First-principles data

Compound; Symmetry; Theory; Highest zone-centre vibration of the computed cell [cm⁻¹]; Energy of mixing from SnGe3 and SnSi3 in the Pmn21 structure [meV/atom]
SnSiGe2; Pmn21; r²SCAN; 387.9; 4.824